Q: What does LAK on r2SCAN geometries give for an In atom (bonded to 5 O; 3.93 Å from the defect) at an O vacancy (charge +2; the missing O was bonded to 1 In, 1 Ga and 2 Zn; nearest metals Zn at 1.9 Å, Zn at 2.2 Å, Ga at 2.4 Å, In at 2.6 Å and Zn at 3.1 Å) in amorphous 5:1:6 indium-gallium-zinc oxide (remark: such values missed their lab check, which had only other elements; a learned potential made the glass)?
A: The ¹¹⁵In quadrupole coupling C_Q (eQV_zz/h) is -281 MHz.